{"formula": "dangling bond on a silicon atom with two Si and one O nearest neighbors, in the vicinity of the HfSiO₄/Si(001) interface", "case": "0.7 Å into the Si from interface 1, the upper (001) face of Si against HfSiO4, total charge +1, reaction: Si-H + H in a bond of the channel → bare Si + H2", "xc": "HISS + transition-state theory with a kT/h prefactor", "remark": "one path at one site in one model; the reactants have a lower arrangement; the same calculation in HSE06 missed its lab check", "log10(k_f/s⁻¹) with zero-point energy correction at 125 °C": -0.2, "log10(k_f/s⁻¹) with zero-point energy correction at 400 °C": 5.4}
{"formula": "amorphous indium-gallium oxide (1:5 In:Ga)", "case": "O atom (bonded to 3 Ga at 1.84 to 1.90 Å), defect-free, melt-quenched sample 6", "xc": "r2SCAN with semicore states", "remark": "such values missed their lab check; a learned potential made the glass", "¹⁷O C_Q [MHz]": 5.98}
{"formula": "0.25 ML O(fcc)/Ir(111)-(2×2)", "case": "surface Ir atom (bonded to 9 Ir, and to C of the adsorbate; 1.2 Å below the adsorbate-free surface's top heavy atom) beside intact adsorbed (1,5-cyclooctadiene)(ethylcyclopentadienyl)iridium, θ = 0.98 nm⁻²", "xc": "r2SCAN on r2SCAN+rVV10 geometries", "atoms-in-molecules (AIM) charge on Ir in the ground state [e]": 0.07, "QTAIM charge of Ir in the presence of the core hole, including the hole's charge [e]": -0.10}
{"formula": "bilayer of GaSe-type GaInTe2 (Te-Ga-In-Te from the bottom) midway between AbbA BaaB and AbbA CbbC stacking", "case": "site order: bottom to top, uppercase = anion", "xc": "rev-vdW-DF2", "remark": "not checked against measurements", "electrostatic potential offset between vacuum plateaus (top minus bottom) [mV]": -165.8}
{"formula": "C_Si near the interface of SiO₂ with the polar (0001) and (000-1) faces of 4H-SiC", "case": "interface 2, 4H-SiC (0001̄) (C face)/amorphous SiO₂, d = 5.2 Å into the SiO₂, site bonded to 4 O atoms", "xc": "HSE", "remark": "one site in one model; one charge is only metastable; not converged with the cell's size; this method missed its lab check", "(0/-2) charge transition level above the VBM of 4H-SiC [eV]": 3.97, "E_C − E(0/-2) for 4H-SiC [eV]": -0.83, "(0/-2) charge transition level above the VBM of amorphous SiO₂ [eV]": 6.12, "separation between the amorphous SiO₂ conduction-band edge and the 0/-2 trap level, E_C − E_t [eV]": 1.35}
{"formula": "amorphous In-Ga-Zn oxide (In:Ga:Zn = 1:2:1)", "case": "O atom (bonded to 1 Ga and 2 Zn; 3.32 Å from the defect) at an O vacancy holding two H (charge 0; as two H on metals; the missing O was bonded to 2 Ga and 1 Zn; nearest metals Zn at 1.7 Å, Ga at 1.9 Å, Ga at 2.1 Å, Ga at 3.1 Å and Zn at 3.3 Å)", "xc": "HSE06 on r2SCAN geometries", "remark": "such values missed their lab check; a learned potential made the glass", "¹⁷O C_Q [MHz]": 5.13}
{"formula": "InGaZnO₄ (amorphous, low density, 5.24 g/cm³)", "case": "O atom (bonded to 1 In and 2 Ga; 3.67 Å from the defect) at interstitial H (charge +1; as a hydroxyl; nearest metals Ga at 2.4 Å, In at 2.6 Å, Zn at 2.7 Å, Ga at 2.9 Å and Zn at 3.4 Å)", "xc": "r²SCAN", "remark": "such values missed their lab check; a learned potential made the glass", "¹⁷O C_Q [MHz]": 5.97, "EFG tensor asymmetry": 0.26}
{"formula": "the reactant complex of the gas-phase protolysis RuF5 + HCOOH → Ru(HCOO)F4 + HF", "case": "quartet", "xc": "PW6B95-D3(BJ)//ωB97X-D3(BJ)", "remark": "not checked against measurements", "relative enthalpy ΔH at 298 K (isolated reactants taken as zero) [kJ/mol]": -161.7}
{"formula": "4H-SiC", "sg": "P63mc", "case": "Mg on Si's site next to O on C's site, 4H polytype, charge +1, spin 1/2, on the hexagonal site of C and the quasi-cubic site of Si, about C1 symmetry, nucleus: C with 4 Si at 1.88 to 1.90 Å, 2.89 Å from the atom with the most spin, the lower in isotropic coupling's size of 2 such", "xc": "PBEsol on HSE06 geometries", "isotropic HFCC for ¹³C [MHz]": 8.32, "¹³C anisotropic hyperfine parameter b (A∥ = a + 2b) [MHz]": 5.86, "Voronoi spin population of the atom [electrons]": 0.055}
{"formula": "AlH(CH2CHCH2) adsorbed on Al-terminated Ni2Al3(10-11)", "xc": "RPBE//rev-vdW-DF2", "remark": "the same calculation in rev-vdW-DF2 missed its lab check", "formation energy relative to Al(s), CH₄(g) and H₂(g) [eV]": 2.59}
{"formula": "reaction SiClF₃* → SiClF₂* + F* on Si-terminated ZrSi₂(021) (axes c < a < b)", "xc": "harmonic transition-state theory on RPBE//rev-vdW-DF2", "remark": "the saddle is mainly another motion than the bond's breaking; the reactant is unbound in this method, so this means little", "log₁₀ of the forward rate constant k_f (s⁻¹) at 200 °C": 5.2, "log₁₀ of the forward rate constant k_f (s⁻¹) at 300 °C": 6.3, "log₁₀ of the forward rate constant k_f (s⁻¹) at 400 °C": 7.1}
{"formula": "aminated m-HfO₂(001) with 3.8 bridging NH₂/nm² and 3.8 bridging OH/nm²", "case": "N atom (in C8H25HfN4; bonded to H, 2 C and Hf; donating an H bond to O) of reacted Hf(NMe2)4 (turned into C8H25HfN4 (with H from the slab, on N and O)), θ = 0.95 nm⁻²", "xc": "HSE06 ΔSCF on r2SCAN+rVV10 geometries", "remark": "not checked against measurements; the surface is metastable, as it has a lower form; other products may be lower", "N 1s binding energy minus that of N bonded to 2 C and one Hf in Hf(NMe2)4 gas [eV]": 1.02}